Simulation summary

AgAl7 (No. 166); r2SCAN meta-GGA; per-atom electron population of the occupied Ag(4d) states: 9.8; E_F-referenced center of mass of the occupied Ag 4d partial DOS: -5.79 eV; per-atom electron population of the occupied Al(3p) states: 2.1; E_F-referenced center of mass of the occupied Al 3p partial DOS: -4.44 eV
LaCo5Ga7 (Imm2); r2SCAN meta-GGA; μ_0M_s: 0.47 T; Fermi-level spin polarization: -37 %
La3In2Ge (No. 164); r2SCAN meta-GGA; Ge NQCC (absolute value): 39.3 MHz; highest nuclear quadrupole resonance frequency of germanium: 6.55 MHz
La13Ag2 (No. 2); r2SCAN meta-GGA; V/N: 35.2 A^3/atom
FeRuP (P4/nmm); r2SCAN meta-GGA; ⟨V_Bader⟩(Fe): 9.5 Å^3; ⟨V_Bader⟩(Ru): 14.2 Å^3; ⟨V_Bader⟩(P): 13.1 Å^3
Ca2AgBi (P4/mmm); r²SCAN+rVV10; imaginary dielectric function ε_2 (interband only) at 0.5 eV: 21; imaginary dielectric function ε_2 (interband only) at 0.75 eV: 19; imaginary dielectric function ε_2 (interband only) at 1 eV: 21; imaginary dielectric function ε_2 (interband only) at 1.25 eV: 33; imaginary dielectric function ε_2 (interband only) at 1.5 eV: 25; imaginary dielectric function ε_2 (interband only) at 2 eV: 11
CaZrSb (No. 139); r²SCAN+rVV10; V_zz(Ca): -1.42 ×10²¹ V/m²; asymmetry parameter of the electric field gradient at Ca: 0.00; Ca NQCC (absolute value): 1.40 MHz; highest nuclear quadrupole resonance frequency of calcium: 0.301 MHz; V_zz(Zr): 3.44 ×10²¹ V/m²; asymmetry parameter of the electric field gradient at Zr: 0.75
SrPd4B (Pnma); r2SCAN meta-GGA; maximum ρλ over the transport axes: 41.7 ×10⁻¹⁶ Ω m²
MnPd6Ga3 (No. 11); r2SCAN meta-GGA; N_3d(E_F) of Mn in states/(eV·Mn atom): 0.18; N_4d(E_F) of Pd in states/(eV·Pd atom): 0.23; N_4s(E_F) of Ga in states/(eV·Ga atom): 0.057; N_4p(E_F) of Ga in states/(eV·Ga atom): 0.32
Pd4CuZn3 (No. 139); r2SCAN meta-GGA; average Bader charge of Pd: -0.42 e; average Bader charge of Cu: 0.20 e; average Bader charge of Zn: 0.49 e
Ba3Ag2In3 (No. 12); r2SCAN meta-GGA; spectral width of the hyperbolic regime: 0.00 eV; mean imaginary part of the interband dielectric function from 800 to 2500 nm: 36
LaCrMnC2 (No. 119); r2SCAN meta-GGA; bulk modulus: 132 GPa